Simulation summary

[MACE-MPA-0 (machine-learned potential)] Y4O2I3Br (Cm) (remark: doubtful: it includes the strain energy of another functional's geometry): energy of mixing from Y2OBr2 and Y2OI2 in the C2/m structure = 2.257 meV/atom